Computed values

* gallium aluminum arsenide (Ga2AlAs3) (P3m1): RPBE average volume per atom 24.7 Å³ per atom
* S3SeTiW (P3m1): DFT-r2SCAN (remark: doubtful: it includes the strain energy of another functional's geometry) heat of formation -1.05 eV/atom